Calculated properties

compound & symmetry & system & functional & remark & result \\
\hline
cubic Mo₃Ni & Pm3̄m, no. 221 & on the lattice of Fe3Ni & SCAN & doubtful & density of states within about 0.2 eV of the Fermi level 0.481 states/eV per atom \\
trigonal AuNiSn₂ & P3̄1m, no. 162 & - & LAK & doubtful & density of states within about 0.4 eV of the Fermi level 0.400 states/eV per atom \\